## alpha-B2O3 [P3121], +3% uniaxial strain along [0001]
GLLB-SC results
remark: doubtful: the k-points may have missed a band edge, or a crossing of bands
average electron effective mass: 1.70 m0

## MgGaSiN3 [Cc]
DFT (r2SCAN) results
average electron effective mass: 0.31 m0

## Cs2ZnSi [Cmcm], -1% isotropic strain within the (001) plane
HSEsol+SOC results
average electron effective mass: 0.48 m0

## CS2 [R-3c]
TASK results
remark: doubtful
average electron effective mass: 3.78 m0

## TiSOCl6 [P-1], -1% biaxial strain in the (001) plane
r2SCAN+D3(BJ) results
remark: doubtful
average electron effective mass: 3.00 m0

## ordered In0.6Al0.4Sb0.4As0.6 [Imm2]
DFT (r2SCAN) results
average electron effective mass: 0.04 m0

## TeAsBr [P3m1]
DFT (LDA) results
average electron effective mass: 0.21 m0

## Bi4P2Se3 [P-3m1]
r2SCAN+D3(BJ) results
average electron effective mass: 0.13 m0

## paraelectric BaAl2O4, under uniaxial strain of -1.2% in the [0001] direction
hybrid DFT (HSE06) results
average electron effective mass: 0.45 m0

## CaAgAuGeS4 [C2]
DFT-PBEsol results
average electron effective mass: 0.30 m0

## CdI3 [C2]
rev-vdW-DF2 results
average electron effective mass: 0.74 m0

## AgHF2 [P63/mmc], +1.6% biaxial strain in the (0001) plane
DFT (r2SCAN) results
average electron effective mass: 0.57 m0